DFT-r2SCAN run on MgZnO2 in Pmc2_1, substitutional B impurity at the O site (B_O), an ordered alloy, on the 2a site with 2 Mg + 2 Zn neighbours at a mean 1.98 Å finished: Bader charge of the B atom (defect charge +5) = 2.41 e, Bader charge of the B atom (defect charge +3) = 2.38 e, Bader charge of the B atom (defect charge +2) = 1.60 e, Bader charge of the B atom (defect charge +1) = 1.30 e
transition-state theory on r2SCAN+rVV10 run on adsorbate-free InP(110), etch step PF3(g) → F (on 1 In) + PF2 (on 1 P) (PF3 breaking its P-F bond), 1.47 nm² cell (remark: not checked against measurements; the saddle may be that of another motion) finished: log10 of the rate of crossing the barrier in s⁻¹ (from the gas at 1 Torr, per free site, 25 °C) = 0.4, log10 of the rate of crossing the barrier in s⁻¹ (from the gas at 1 Torr, per free site, 250 °C) = 0.9, log10 of the rate of crossing the barrier in s⁻¹ (from the gas at 1 Torr, per free site, 600 °C) = 1.3, log10 of the rate constant of crossing the barrier in s⁻¹ (from the adsorbed state, 25 °C) = 4.0, log10 of the rate constant of crossing the barrier in s⁻¹ (from the adsorbed state, 250 °C) = 7.4, log10 of the rate constant of crossing the barrier in s⁻¹ (from the adsorbed state, 600 °C) = 9.3
LAK on r2SCAN geometries run on amorphous multicomponent oxide with In, Ga and Zn cations in a mole ratio of 5:1:6, O atom (bonded to 3 In and 1 Zn; 3.28 Å from the defect) at an O vacancy holding one H (charge +1; as H on metal; the missing O was bonded to 3 In and 1 Zn; nearest metals Zn at 2.0 Å, In at 2.3 Å, In at 2.4 Å, In at 2.8 Å and In at 2.8 Å) (remark: such values missed their lab check; a learned potential made the glass) finished: quadrupole coupling C_Q of ¹⁷O = -1.80 MHz
r2SCAN+rVV10 run on bare GaN (10-10) substrate, F atom (bonded to C; F-C 1.37 Å; one of 4 alike) of intact adsorbed hexafluorobutadiene, coverage 1.01 per nm² finished: height above the adsorbate-free surface's top heavy atom = 1.9 Å
r2SCAN on HSE06 geometries run on alpha-Al2O3 in R-3c, N on O's site next to Si on Al's site, charge +1, spin 1/2, about C1 symmetry, nucleus: Si with 5 O at 1.77 to 1.91 Å and 1 N at 1.80 Å, part of the defect, 1.8 Å from the atom with the most spin finished: net spin on the atom (in its Voronoi cell) = -0.005 electrons
DFT-r2SCAN run on amorphous multicomponent oxide with In, Ga and Zn cations in a mole ratio of 1:4:1, O atom (bonded to 1 Ga and 2 Zn; to 2 Ga and 2 Zn without the defect; 2.89 Å from the defect) at interstitial H (charge -1; as a hydroxyl; nearest metals Ga at 2.2 Å, Ga at 2.7 Å, Ga at 2.7 Å, Ga at 2.8 Å and In at 3.0 Å) (remark: not checked against measurements; a learned potential made the glass; metals trap two of the electrons, and in HSE06 such forms are almost never as stable as charge +1; includes a lasting rearrangement of the glass; without the cell's charged background, about 0.2 eV higher per unit of positive charge; with the core hole its sign may differ) finished: initial-state O 1s binding-energy shift (relative to its element's mean in the defect-free film) = -0.57 eV, initial-state O 1s binding-energy shift (relative to the same atom without the defect) = -0.33 eV
HSE06 ΔSCF on r2SCAN geometries run on amorphous In-Ga-Zn oxide (In:Ga:Zn = 10:1:1), Ga atom (neighbours O at 1.91, 1.92, 1.99, 2.00 and 2.02 Å; nearest metal In at 3.01 Å), defect-free, quenched sample 6 (remark: not checked against measurements; a learned potential made the glass) finished: core-level Ga 2p binding-energy shift (relative to its element's mean in the defect-free film) = -0.01 eV
RPBE on rescaled r2SCAN geometries run on NiAl in Pm-3m, interstitial-substitutional H-O pair, with O replacing Ni and displaced from the ideal lattice site,, CsCl type structure, 108-site supercell, 2.43 Å apart, sharing no host neighbours, H beside 1 Ni, O beside 4 Al and 1 Ni (remark: not checked against measurements; the lone H has another site of nearly the same energy; may include binding to the vacancy beside O) finished: binding energy (positive if they attract) = 0.355 eV
rev-vdW-DF2//r2SCAN+rVV10 run on hydroxylated m-ZrO2(001) with 7.5 bridging OH groups per nm², reaction O-H* + O-HfCl3* → (O)2HfCl2* + HCl (later ligand exchange; following O-H* + HfCl4 → O-HfCl3* + HCl; the grafted Hf is bonded to two O and one OH of the surface), 1.07 nm² cell (remark: r2SCAN+rVV10 missed its lab check on barriers; a lower path may exist; the path ends above the lowest product, and the step's own rise may be far lower; the saddle may be that of another motion) finished: overall barrier (largest rise from any state to a later one, desorption included) = 2.10 eV
DFT-r2SCAN run on Ga-Zn-O in the amorphous phase (Ga:Zn at. ratio 2:1), O atom (neighbours Ga at 1.83 Å (which has 3 O), Ga at 1.98 Å (5 O), Ga at 2.07 Å (5 O); 2.87 Å from the defect) at an O vacancy (charge 0; the missing O was bonded to 2 Ga and 1 Zn; nearest metals Ga at 1.5 Å, Ga at 1.6 Å, Zn at 1.6 Å, Zn at 3.7 Å and Ga at 3.8 Å) (remark: not checked against measurements; a learned potential made the glass; with the core hole its sign may differ) finished: initial-state O 1s binding-energy shift (relative to its element's mean in the defect-free film) = -0.51 eV, initial-state O 1s binding-energy shift (relative to the same atom without the defect) = -0.16 eV
DFT-HSE06 run on ferroelectric orthorhombic HfO2, substitutional La impurity at the Hf site paired with a substitutional Ta impurity at the Hf site (La_Hf–Ta_Hf), in its lowest form at each charge (remark: the supercell may bias an open shell's anisotropy; not checked against measurements) finished: change in formation energy at a hydrostatic volume change of -1.5% (charge -1, Fermi level at the valence band top) = 275 meV, change in formation energy at a hydrostatic volume change of +1.5% (charge -1, Fermi level at the valence band top) = -259 meV, change in formation energy at -2% biaxial strain in the (001) plane (charge -1, Fermi level at the valence band top) = 457 meV, change in formation energy at +2% biaxial strain in the (001) plane (charge -1, Fermi level at the valence band top) = -448 meV, change in formation energy at -1% strain under uniaxial stress along [100] (charge -1, Fermi level at the valence band top) = 57 meV, change in formation energy at +1% strain under uniaxial stress along [100] (charge -1, Fermi level at the valence band top) = -57 meV
r2SCAN molecular dynamics run on Si0.5Ge0.5 (100) (2×1) dimer-reconstructed surface, one H per dimer atom, with 13.1 extra O/nm², recoil ejection of SiO from the surface, kick along the outward normal to the group SiO as a whole with ligands that it shared with its neighbours, which has 3 Si-O and 1 O-Si bonds to the surface and whose Si lies 4.83 Å below the highest atom, 1.22 nm² cell at 0 K, one trajectory after a recoil of 22.4 eV finished: force pulling the SiO back (at 5.53 fs) = 10.75 eV/Å, force pulling the SiO back (at 11.58 fs) = 11.41 eV/Å, force pulling the SiO back (at 18.76 fs) = 6.11 eV/Å, force pulling the SiO back (at 28.63 fs) = 3.99 eV/Å, force pulling the SiO back (at 38.99 fs) = 3.30 eV/Å, force pulling the SiO back (at 50.54 fs) = -0.24 eV/Å
DFT-HSE06 run on Hf-site Al near the a-HfO2/a-Al2O3 interface, 1.1 Å into the amorphous HfO2 from interface 2, at a site bonded to 6 O, Fermi level at the VBM of amorphous HfO2, against fcc Al and hcp Hf (remark: one site in one model; a hybrid's energy for a metal is a doubtful reference; not checked against measurements) finished: formation energy (charge 0) = 3.82 eV, formation energy (charge -1) = 4.88 eV
DD-PBE0 on r2SCAN geometries run on Al atom dissolved interstitially in amorphous HfSiO4, charge +3, mean over cells (remark: not checked against measurements; a learned potential made the glass; a lower path may be missing) finished: barrier to migrate 10 Å from its lowest site = 3.02 eV
HSE06 (partly with r2SCAN force constants) + T-matrix and Boltzmann transport run on wurtzite AlN in P6_3mc, substitutional Pt impurity at the Al site (Pt_Al), charge +1, 2 unpaired electrons, no free-carrier scattering, 1e20 defects/cm³, 300 K, relaxation-time approximation (remark: the same calculation in r2SCAN missed its lab check on dopants that give free carriers; the defect's scattering is probably a little low; leaves out scattering by the defect's spin or reorientation) finished: phonon frequency (below which 50% of the heat is carried) = 6.7 THz, phonon mean free path (below which 50% of the heat is carried) = 56 nm
RPBE on r2SCAN geometries run on Zn substituting for Ta in amorphous Cu50Ta50, mean over sites (remark: not checked against measurements; a learned potential made the glass; only 2 sites gave a value; sites were chosen for an easy hop of the host's atom) finished: binding energy to a neighbouring Ta vacancy (positive if they attract) = 0.04 eV, barrier to hop into a neighbouring Ta vacancy = 0.21 eV
HSE06 on r2SCAN geometries run on In-Zn-O in the amorphous phase (In:Zn at. ratio 1:2), Zn atom (bonded to 3 O and 1 H; to 5 O without the defect; 1.71 Å from the defect) at an O vacancy holding one H (charge -1; as H on metal; the missing O was bonded to 1 In and 3 Zn; nearest metals Zn at 1.9 Å, Zn at 2.1 Å, In at 2.3 Å, Zn at 2.4 Å and Zn at 2.8 Å) (remark: such values missed their lab check; a learned potential made the glass; it may ionize in a larger cell; metals trap two of the electrons, and in HSE06 such forms are almost never as stable as charge +1) finished: quadrupole coupling C_Q of ⁶⁷Zn = -19.6 MHz
harmonic transition-state theory on RPBE//rev-vdW-DF2 run on the reaction Al(CH3)2Cl* → Al(CH3)2* + Cl* on Al/Ir-terminated IrAl(110) precovered with 2.9 PF3 per nm², 1.02 nm² cell (remark: a bond is so stretched that an adsorbate may be little more than its pieces; it may split as it lands; no saddle was found on the path; may be too fast, as any rise to the separated fragments isn't counted) finished: log10 of the forward rate constant in s⁻¹ (200 °C) = 9.9, log10 of the forward rate constant in s⁻¹ (300 °C) = 10.6, log10 of the forward rate constant in s⁻¹ (400 °C) = 11.1
DFT-PBEsol run on ZnInGaO4 in R3m, substitutional As impurity at the O site (As_O), ordered model, (1 Ga + 3 Zn)-coordinated O site, charge -1 (remark: its small supercell probably lowers the symmetry) finished: distance from As to Zn (the 3 nearest Zn) = 2.27 Å, stretching force constant between As and Zn (the 3 nearest Zn) = 9.6 eV/Å², distance from As to Ga (the nearest Ga) = 2.30 Å, stretching force constant between As and Ga (the nearest Ga) = 10.3 eV/Å²
HSE06-D3(BJ)//r2SCAN+rVV10 run on H-Si(110) surface with each top Si atom singly terminated, etch step (*Si)(*SiH)2Si(CH3) + H2O(g) → (*Si)(*SiH)Si(CH3)(OH) + *SiH2 (H2O breaking the Si-Si chain bond), 1.25 nm² cell (remark: not checked against measurements) finished: adsorption energy before reaction (negative if bound) = -0.17 eV, reaction energy (from the separated reactants to the product) = 0.79 eV
rev-vdW-DF2 on r2SCAN+rVV10 geometries run on amorphous Al3O3N, one N2 molecule, at one cell's lowest site, centred 1.58 Å from the nearest atom of the undisturbed glass, closest contact N to Al 2.13 Å (remark: not checked against measurements; a learned potential made the glass; bonds of the glass change; for the intact gas, which may also react with the glass) finished: solution energy (from the free gas, negative if bound) = 1.71 eV
DFT-r2SCAN run on rutile (TiO2), substitutional Al impurity at the Ti site paired with a substitutional F impurity at the O site (Al_Ti–F_O), charge 0 finished: Bader charge of O (mean over 3 atoms 3.0 Å from the defect's centre) = -1.17 e, Bader charge of O (one atom 3.1 Å from the defect's centre) = -1.18 e, Bader charge of Ti (one atom 3.7 Å from the defect's centre) = 2.35 e, Bader charge of O (mean over 2 atoms 3.7 Å from the defect's centre) = -1.17 e, Bader charge of O (one atom 4.2 Å from the defect's centre) = -1.14 e, Bader charge of O (one atom 4.7 Å from the defect's centre) = -1.16 e
rev-vdW-DF2//r2SCAN+rVV10 run on clean W(110) surface, etch step CF4(g) → CF2 (on 1 W) + 2 F (each on 1 W) (CF4 breaking its C-F bond), 1.13 nm² cell (remark: not checked against measurements) finished: adsorption energy before reaction (negative if bound) = -0.13 eV, reaction energy (from the separated reactants to the product) = -2.58 eV
DFT-PBEsol run on a single Mo adatom on Al(111) under 1.5% of biaxial tension (remark: the same calculation in r2SCAN+rVV10 missed its lab check on metal adatoms; functionals disagree on its spin) finished: adsorption energy from the free atom (negative if bound) = -3.917 eV
HSE06 on r2SCAN geometries run on In-Ga-O in the amorphous phase (In:Ga at. ratio 1:2), H atom (of a hydroxyl; nearest O at 0.984 and 1.83 Å; its O has Ga at 1.89 Å (which has 5 O), Ga at 1.94 Å (4 O)) at an O vacancy holding two H (charge +2; as one H on metal and a hydroxyl; the missing O was bonded to 3 Ga; nearest metals Ga at 2.0 Å, Ga at 2.1 Å, Ga at 2.3 Å, Ga at 2.8 Å and Ga at 3.1 Å) (remark: such values missed their lab check, which had only other elements; a learned potential made the glass) finished: quadrupole coupling C_Q of ²H = 0.236 MHz, field-gradient asymmetry η = 0.10
LAK ΔSCF on r2SCAN geometries run on amorphous multicomponent oxide with In, Ga and Zn cations in a mole ratio of 3:2:1, O atom (neighbours Ga at 1.81 Å (which has 4 O), Ga at 1.86 Å (5 O), In at 2.35 Å (6 O); 2.6 Å from the defect) at interstitial H (charge -1; as H on metal; nearest metals In at 1.8 Å, In at 1.9 Å, In at 2.7 Å, In at 3.0 Å and Zn at 3.2 Å) (remark: not checked against measurements; a learned potential made the glass; usually not the lowest form at this charge; without the cell's charged background, about 0.2 eV higher per unit of positive charge) finished: core-level O 1s binding-energy shift (relative to its element's mean in the defect-free film) = -0.02 eV
optB88-vdW//rev-vdW-DF2 run on surface reaction (CH3)2NNH2* → CH3N(CH2)NH2* + H* over Rh(111) at a Me-amd coverage of 2.5 per nm², 1.57 nm² cell, Me-amd: N,N'-dimethylacetamidinate (remark: the same calculation in rev-vdW-DF2 missed its lab check on clean surfaces' barriers) finished: activation barrier from the adsorbed reactant = 0.73 eV
ωB97M-V//r2SCAN+rVV10 run on HfF4 bulk phase in C2/c, etch reaction HfF4(s) + 4 NH3(g) → Hf(NH2)4(g) + 4 HF(g) (remark: only r2SCAN+rVV10 has a lab check's verdict) finished: overall reaction energy per atom removed = 7.60 eV
DFT-HSE06 run on In on the As site near the interface of HfO2 on In-terminated InAs(001), 1.1 Å into the InAs from interface 2, the lower cation-terminated (001) face of InAs against HfO2, at a site bonded to 4 In (remark: one site in one model) finished: net spin moment (charge state +3) = 1 μB, length of the In atom's shortest bond, to O (charge state +3) = 2.140 Å, intrinsic atomic orbital (IAO) charge of the In atom (charge state +3) = 0.67 e, largest Hirshfeld spin of one atom, on In (charge state +3) = 0.37 μB
r2SCAN+rVV10 on rescaled rev-vdW-DF2 geometries run on subsurface interstitial H under the Mo(110) surface, 1.8 H atoms/nm², most stable site 2.15 to 4.3 Å deep finished: absorption energy (H taken from gaseous ½ H2, negative if exothermic) = 0.58 eV
DFT-r2SCAN run on RuSi in Pm-3m, in compression along [111], other stresses relaxed (remark: past the first instability in r2SCAN) finished: true compressive stress (at 24% compressive strain) = 301.6 GPa, true compressive stress (at 26% compressive strain) = 354.4 GPa, true compressive stress (at 28% compressive strain) = 413.9 GPa, true compressive stress (at 30% compressive strain) = 480.6 GPa
HSE06 on r2SCAN geometries run on amorphous multicomponent oxide with In, Ga and Zn cations in a mole ratio of 2:3:1, Ga atom (bonded to 4 O; 3.28 Å from the defect) at interstitial H (charge +1; as a hydroxyl; nearest metals In at 2.5 Å, In at 2.6 Å, In at 2.8 Å, In at 2.9 Å and Ga at 3.1 Å) (remark: such values missed their lab check; a learned potential made the glass) finished: quadrupole coupling C_Q of ⁷¹Ga = -31.3 MHz